Simulation summary

compound	symmetry	theory	magnetic moment per atom [μB per atom]
hexagonal Ba-Pd compound BaPd2	P6/mmm	DFT (PBE)	0.00
cubic NiSbTe	P213	DFT (r2SCAN)	0.00
Ba2CuFeO5	Pmmm	r2SCAN+U	0.50
monoclinic Ba2Ca(O2)3	C2/c	r2SCAN+rVV10	0.00